Simulation summary

r²SCAN gives Mg2Zn3Al2 (space group C2/m) a spectral width of the hyperbolic regime of 0.00 eV and a mean imaginary part of the interband dielectric function from 800 to 2500 nm of 66.
r²SCAN gives AlNi2La (space group #194) a spectral width of the hyperbolic regime of 0.00 eV and a mean imaginary part of the interband dielectric function from 800 to 2500 nm of 27.
r²SCAN+rVV10 predicts that Bi2PdBa (space group #63) has a spectral width of the hyperbolic regime of 0.00 eV and a mean imaginary part of the interband dielectric function from 800 to 2500 nm of 26.
r²SCAN gives Nb3Ag2TeSe6 (space group #38) a spectral width of the hyperbolic regime of 0.17 eV and a mean imaginary part of the interband dielectric function from 800 to 2500 nm of 2.6.
r²SCAN gives Sr3Zn4Ga4 (space group Immm) a spectral width of the hyperbolic regime of 0.00 eV and a mean imaginary part of the interband dielectric function from 800 to 2500 nm of 28.
r²SCAN gives Al2Zr2Mg (space group #127) a spectral width of the hyperbolic regime of 0.00 eV and a mean imaginary part of the interband dielectric function from 800 to 2500 nm of 39.
r²SCAN predicts that TiVW2 (space group Immm) has a spectral width of the hyperbolic regime of 0.00 eV and a mean imaginary part of the interband dielectric function from 800 to 2500 nm of 46.
r²SCAN gives In5Pd6Mg (space group #65) a spectral width of the hyperbolic regime of 0.00 eV and a mean imaginary part of the interband dielectric function from 800 to 2500 nm of 6.2.
r²SCAN predicts that Y3Cu6Ga5 (space group Immm) has a spectral width of the hyperbolic regime of 0.00 eV and a mean imaginary part of the interband dielectric function from 800 to 2500 nm of 39.
r²SCAN predicts that Sr4PtAg3 (space group Pmm2) has a spectral width of the hyperbolic regime of 0.00 eV and a mean imaginary part of the interband dielectric function from 800 to 2500 nm of 19.
r²SCAN gives Ga2Ag3Ca (space group #191) a spectral width of the hyperbolic regime of 0.00 eV and a mean imaginary part of the interband dielectric function from 800 to 2500 nm of 41.
r²SCAN predicts that IrNi2Sc3 (space group #123) has a spectral width of the hyperbolic regime of 0.00 eV and a mean imaginary part of the interband dielectric function from 800 to 2500 nm of 29.
r²SCAN predicts that In5Ag6Mg (space group #12) has a spectral width of the hyperbolic regime of 0.00 eV and a mean imaginary part of the interband dielectric function from 800 to 2500 nm of 44.
r²SCAN predicts that HoRh2Si2 (space group I4/mmm) has a spectral width of the hyperbolic regime of 0.00 eV and a mean imaginary part of the interband dielectric function from 800 to 2500 nm of 32.
r²SCAN predicts that Al5Rh2Ba (space group #71) has a spectral width of the hyperbolic regime of 0.00 eV and a mean imaginary part of the interband dielectric function from 800 to 2500 nm of 33.
r²SCAN gives Al5CuHf (space group #123) a spectral width of the hyperbolic regime of 0.00 eV and a mean imaginary part of the interband dielectric function from 800 to 2500 nm of 31.
r²SCAN predicts that La3Mg4Ir4 (space group Immm) has a spectral width of the hyperbolic regime of 0.00 eV and a mean imaginary part of the interband dielectric function from 800 to 2500 nm of 34.
r²SCAN gives ZnIn4Ga3 (space group C2/m) a spectral width of the hyperbolic regime of 0.00 eV and a mean imaginary part of the interband dielectric function from 800 to 2500 nm of 99.
r²SCAN predicts that PdZr3Sc3Te2 (space group #189) has a spectral width of the hyperbolic regime of 0.05 eV and a mean imaginary part of the interband dielectric function from 800 to 2500 nm of 29.
r²SCAN gives Zr2B (space group #12) a spectral width of the hyperbolic regime of 0.00 eV and a mean imaginary part of the interband dielectric function from 800 to 2500 nm of 45.
r²SCAN gives SnAuNa (space group #62) a spectral width of the hyperbolic regime of 0.00 eV and a mean imaginary part of the interband dielectric function from 800 to 2500 nm of 33.
r²SCAN gives Ta2FeRh (space group P4/mmm) a spectral width of the hyperbolic regime of 0.00 eV and a mean imaginary part of the interband dielectric function from 800 to 2500 nm of 47.
r²SCAN+rVV10 gives NiSnBi (space group R-3m) a spectral width of the hyperbolic regime of 0.00 eV and a mean imaginary part of the interband dielectric function from 800 to 2500 nm of 37.
r²SCAN gives Zr3PdC (space group Cmcm) a spectral width of the hyperbolic regime of 0.00 eV and a mean imaginary part of the interband dielectric function from 800 to 2500 nm of 39.
r²SCAN predicts that Ni9MoGe2 (space group #123) has a spectral width of the hyperbolic regime of 0.00 eV and a mean imaginary part of the interband dielectric function from 800 to 2500 nm of 56.
r²SCAN predicts that ScMgCu2 (space group P4/mmm) has a spectral width of the hyperbolic regime of 0.00 eV and a mean imaginary part of the interband dielectric function from 800 to 2500 nm of 25.
r²SCAN gives Ga3Ni4Ba2Ge (space group #115) a spectral width of the hyperbolic regime of 0.00 eV and a mean imaginary part of the interband dielectric function from 800 to 2500 nm of 31.
r²SCAN gives Ni4YbP2 (space group #136) a spectral width of the hyperbolic regime of 0.00 eV and a mean imaginary part of the interband dielectric function from 800 to 2500 nm of 42.
r²SCAN predicts that Ga3Au4PdBa2 (space group #115) has a spectral width of the hyperbolic regime of 0.00 eV and a mean imaginary part of the interband dielectric function from 800 to 2500 nm of 36.
r²SCAN gives Sc6MoAs2 (space group P-62m) a spectral width of the hyperbolic regime of 0.00 eV and a mean imaginary part of the interband dielectric function from 800 to 2500 nm of 29.
r²SCAN gives Fe5Zn4 (space group I4/mmm) a spectral width of the hyperbolic regime of 0.00 eV and a mean imaginary part of the interband dielectric function from 800 to 2500 nm of 36.
r²SCAN gives Sc3Ni7B2 (space group P63/mmc) a spectral width of the hyperbolic regime of 0.00 eV and a mean imaginary part of the interband dielectric function from 800 to 2500 nm of 50.